Calculated properties

*Ta(CH3O)4(NH3) → *Ta(CH3OH)(CH3O)3(NH2) on ε-TaN(10-11) (N-terminated) by RPBE//rev-vdW-DF2 (remark: this method puts whole depositions too far uphill) -> reaction energy E_rxn, non-interacting separate adsorbates 0.39 eV
HfO2 in No. 29, vacancy-C pair (VO–CO), charge +1, spin 1/2, on the O site with 4 Hf at a mean 2.18 Å and the O site with 4 Hf at a mean 2.18 Å, about C1 symmetry, nucleus: Hf with 6 O at 2.06 to 2.25 Å and 1 C at 2.32 Å, 2.32 Å from the atom with the most spin by PBEsol on HSE06 geometries (remark: this charge is never the stable one; the electron may be partly the host's own) -> spin density integrated over the atom's Voronoi cell 0.043 electrons
free-standing rock-salt (Fm-3m) AlN(100) slab with 8 cation layers, 2×2 supercell, 2 HF adsorbed on each surface per 32 Å² cell by r2SCAN+rVV10 (remark: not checked against measurements) -> bulk energy of the source polymorph relative to wurtzite (P63mc) 289.1 meV per cation
gaseous Sn(OH)(acac), name: (acetylacetonato)(hydroxo)tin by binary-encounter-Bethe (BEB) theory on Hartree-Fock orbitals with an ωB97M-V threshold (remark: this method missed its lab check) -> maximum total electron ionization cross section σ_max 18.6 Å²
clean anatase TiO2 (101) slab, ligand transfer O* + CCl4 → O-CCl3* + Cl*, which hands Cl to a top Ti atom (originally bonded to 5 O), in-plane supercell area: 1.55 nm2 by r2SCAN+rVV10 (remark: the saddle may be that of another motion) -> chlorine-titanium distance in the transition-state geometry, for the bond that forms 2.36 angstrom, carbon-oxygen distance in the transition-state geometry, for the bond that forms 3.03 angstrom, r(C-Cl) at the TS, bond broken 3.45 angstrom, lower bound on ν‡, the imaginary frequency at the saddle point 60 cm^-1
amorphous In-Ga mixed oxide with a molar In-to-Ga ratio of 1:2, O atom (neighbours Ga at 1.81 Å (which has 4 O), In at 2.05 Å (5 O), In at 2.22 Å (7 O)), quenched, defect-free, sample ID 6, 1 eV broadening applied, energy calibrant: measured ZnO peak by LAK with a full core hole on r2SCAN geometries (remark: not checked against measurements; a learned potential made the glass) -> absolute height of the 1st of 3 peaks in the oxygen K-edge absorption spectrum 0.95 Mb, cross section at the 2nd of 3 maxima in the O K-edge NEXAFS 0.80 Mb, absolute height of the 3rd of 3 oxygen K-edge absorption peaks 0.37 Mb
Mg atom occupying an Ru site in amorphous Ru50Zr50, sample mean, one value per site by PBEsol on r2SCAN geometries (remark: not checked against measurements; a learned potential made the glass) -> substitution energy relative to bulk Mg and bulk Ru 0.79 eV
corundum (Al2O3), Ca-C pair (CaAl–CAl), charge +1, spin 1/2, about C1 symmetry, nucleus: Al with 6 O at 1.84 to 1.97 Å, 3.85 Å from the atom with the most spin by HSE06 (remark: a lower, rearranged state exists; the sign means little, as η is near 1) -> quadrupole coupling constant C_Q(²⁷Al) 2.00 MHz, η 0.91
Si-doped GaAlAs2 (P-4m2, 1.4×10²¹ cm⁻³, 12.5% of Al sites substituted), ordered-alloy model, periodic arrangement of neutral dopant atoms, cell size and shape as in the undoped r2SCAN bulk by r²SCAN (remark: not checked against measurements) -> Δ_SOC(E_F − E_C) for the undoped host with rigid bands at the same electron concentration n -0.001 eV
BBr2 + GeH3Br abstraction channel of the gas-phase BBr3 + GeH3 reaction by ωB97X-D3(BJ) -> distance between the newly bonded Ge and Br atoms in the second product 2.30 angstrom, Mayer bond order (MBO) of the newly formed Ge–Br bond in the second product 1.01, charge on the germanium centre in the second product by Hirshfeld partitioning 0.30 e
second intermediate in the aqueous cleavage of the Si-O bond of SiF3-OGa(OH)2(H2O) (a cluster model of a silicate of Ga) by HF2⁻, 3 further explicit waters, etchant at 1 mol/L, associative path; at this point: adduct by ωB97M-V/SMD//B3LYP-D4 -> Wiberg bond index (WBI) for the Si-O bond to the departing group 0.62, IAO charge on the central Si atom 2.06 e, IAO charge q(O) of the leaving atom -0.86 e
NH-terminated TiN(111) with NH at every N site of the next layer, reaction N-Ti(NEtMe)3* + NH3 → N-Ti(NH2)(NEtMe)2* + HNEtMe (co-reactant's ligand exchange; following N-H* + Ti(NEtMe)4 → N-Ti(NEtMe)3* + HNEtMe; the grafted Ti is bonded to one N of the surface), 0.93 nm² simulation cell by r2SCAN+rVV10 (remark: this method missed its lab check on barriers; a lower path may exist) -> barrier height referenced to the adsorbed state 1.79 eV, transition state energy with respect to the isolated reactants 1.43 eV, reverse barrier relative to an intermediate state 2.40 eV, energetic span δE, max(E_j − E_i) with state j after state i, desorption included 1.79 eV
ordered GeSe0.25S0.75 in No. 2, Sc atom occupying a Ge lattice site (ScGe), ordered alloy, Wyckoff position 2i, coordinated by 3 S at an average distance of 2.44 Å by DD-RSH-CAM -> nearest-neighbour distance d_NN of Sc (neighbour: S), charge +1 2.50 angstrom, off-center distance of the Sc dopant, charge state +1 0.38 angstrom, nearest-neighbour distance d_NN of Sc (neighbour: S), charge 0 2.52 angstrom, off-center distance of the Sc dopant, charge state 0 0.47 angstrom
diffusion of rhenium along the Σ3 (111)[1-10] symmetrical tilt grain boundary in body-centered cubic molybdenum by PBEsol (remark: the same calculation in r2SCAN missed its lab check) -> E_seg relative to the most stable bulk Mo site (negative = bound) -0.45 eV
single layer of SnS-type PbGeSSe with Ge and S in the upper sublayer and Pb and Se in the lower sublayer, undistorted form, lattice and atoms fully relaxed by r²SCAN (remark: not checked against measurements) -> total energy minus that of the polar form 306.25 meV per 4-atom cell
In2O3 in the amorphous state, O atom (bonded to 3 In; 3.27 Å from the defect) (the higher in coupling of 2 such) at interstitial H (charge -1; as a hydroxyl; nearest metals In at 2.7 Å, In at 2.8 Å, In at 2.9 Å, In at 3.2 Å and In at 3.7 Å) by LAK on r2SCAN geometries (remark: such values missed their lab check; a learned potential made the glass; metals trap two of the electrons, and in HSE06 such forms are almost never as stable as charge +1) -> C_Q(¹⁷O) 5.80 MHz
amorphous In-Zn mixed oxide with a molar In-to-Zn ratio of 2:1, O atom (bonded to 3 In and 1 Zn at 2.07 to 2.20 Å), defect-free, melt-quenched sample 3 by HSE06 on r2SCAN geometries (remark: such values missed their lab check; a learned potential made the glass) -> C_Q(¹⁷O) -2.92 MHz
(V_O + S) near the interface of amorphous SiO2 with overlying monoclinic HfO2(001), interface 1, 0.7 Å deep in the monoclinic HfO2 by HSE06 (remark: one site in one model; the defect moves or rebonds away from this site; its depth differs with its charge) -> total spin magnetisation in charge state +4 0.00 μB, minimum bond length at the S atom (S–O bond), charge state +4 1.555 angstrom, IAO partial charge on S (charge state +4) 0.99 e
(CH3)2NNH2(ads) → CH3N(CH2)NH2(ads) + H(ads) on MeCp-covered Rh(111) (1.9 MeCp/nm²), periodic surface cell of 1.57 square nanometres by harmonic transition-state theory on RPBE//rev-vdW-DF2 (remark: any barrier to entering the layer is left out; may be too fast, as any rise to the separated fragments isn't counted) -> log10(s_r) at 300 °C, with s_r the reactive sticking coefficient without blocking by the layer -13.7
cubic Y2O3 in No. 206, Sn atom occupying an Y lattice site (SnY), 6-coordinate Y site, mean Y–O bond length 2.28 Å, spin-only moments 0 μB (charge +1) and 1 μB (charge 0) by HSE06 (remark: one charge is never the lowest (negative U); the host also self-traps holes; such barriers missed their lab check, and real ones can be far lower) -> classical hole capture barrier at charge 0 from the configuration coordinate diagram 1.44 eV
diamond-cubic Ge in Fd-3m, In on Ge's site next to N on Ge's site, at the measured lattice, charge 0, C3v symmetry, local vibrational mode: the 2nd highest of 2 by r²SCAN -> harmonic wavenumber shift Δν for ¹⁵N-for-¹⁴N substitution at the defect's nitrogen atom -12.7 cm^-1
thermal ALD of ZrSi2 on Si-terminated ZrSi2(021) (axes c < a < b) from ZrCl4, then SiCl4, then H2, doses: 10 Pa for 2 s then 100 Pa for 10 s then 100 Pa for 10 s, with 5 s purges by a mean-field microkinetic model on RPBE//rev-vdW-DF2 (worse than guessing on published processes) (remark: this model missed its lab check; some by-products' volatility is assumed; no growth of ZrSi2; that may be false, as this functional puts deposition too far uphill) -> net growth per cycle (GPC) of Si at 100 °C 0.00 atoms/nm², net growth per cycle (GPC) of Zr at 100 °C 0.00 atoms/nm², net growth per cycle (GPC) of Si at 200 °C 0.00 atoms/nm², net growth per cycle (GPC) of Zr at 200 °C 0.00 atoms/nm², net growth per cycle (GPC) of Si at 300 °C 0.00 atoms/nm², net growth per cycle (GPC) of Zr at 300 °C 0.00 atoms/nm²
reaction HCl* + O* → OH* + Cl* on Al/Cu-terminated θ-CuAl2(101) by harmonic transition-state theory on rev-vdW-DF2 (remark: this method missed its lab check on barriers) -> log10(k_f/s⁻¹) at 200 °C, per site at unit coverages 10.9, log10(k_f/s⁻¹) at 300 °C, per site at unit coverages 11.0, log10(k_f/s⁻¹) at 400 °C, per site at unit coverages 11.0, lg(k_rev/s⁻¹) at 300 °C, site-normalised, unit coverages 5.3
PtAl2 in No. 225, Pd atom occupying an Al lattice site (PdAl) by RPBE on r2SCAN geometries (remark: not checked against measurements) -> heat of solution of palladium (references: bulk Pd and bulk Al) 0.88 eV